First-principles data

DFT-r2SCAN predicts that Ge on Al's site in RuAl (Pm-3m) (rich limits set by the pure elements or spontaneous vacancies, ignoring other compounds) (remark: not checked against measurements) has a solution energy (Ru-rich, Ge from bulk Ge) of -0.90 eV and a solution energy (Al-rich, Ge from bulk Ge) of 0.53 eV.
optB86b-vdW on r2SCAN geometries gives the Ni_{Si} defect in TiSi2 (Fddd) (remark: not checked against measurements) a solution energy (against bulk Ni and bulk Si) of 1.09 eV.
RPBE on rescaled r2SCAN geometries predicts that the N_{i} defect in W (Im-3m) (most favorable site, N 6-fold coordinated to W, μ_N referenced to NH3 consumed and H2 formed) (remark: the same calculation in r2SCAN missed its lab check on heats of solution) has a solution energy (without zero-point energy) of 2.61 eV and a solution energy (with zero-point energy from r2SCAN) of 2.21 eV.
r2SCAN+rVV10 on rescaled r2SCAN geometries gives Cl trapped at a vacancy of Ni in Ni3Al (Pm-3m) (Cl next to 4 Ni and 4 Al, including the vacancy's formation, Cl taken from Cl2 gas, removed Ni referred to the pure element) (remark: not checked against measurements; run without spin, though r2SCAN would give the crystal moments) a solution energy (without zero-point energy) of 2.11 eV and a solution energy (with zero-point energy from r2SCAN) of 2.14 eV.